Simulation summary

Calculations on Co2Fe2Li3O8 [C2/m, monoclinic] with PBE+U yield a magnetic moment of 0.00 μB/atom. Calculations on CsGaTe2 [I-42d, tetragonal] with r2SCAN meta-GGA yield a magnetic moment of 0.00 μB/atom. Calculations on C2CuLiN2 [P3m1, trigonal] with r2SCAN meta-GGA yield a magnetic moment of 0.00 μB/atom. Calculations on CeF6Rb2 [Fm-3m, cubic] with r2SCAN+U yield a magnetic moment of 0.00 μB/atom.